Computed values

ordered Ba2Sb0.75As0.25 (Amm2, no. 38)
functional: GAM
D(E) averaged from about 0.4 eV below to about 0.4 eV above E_F: 0.620 states/eV per atom